DFT-r2SCAN run on trigonal Sc₃RhIr₂ (space group P3̄m1) finished: states at Fermi level with spin-orbit coupling = 0.25 per eV per atom, cohesive energy with spin-orbit coupling = 6.11 eV/atom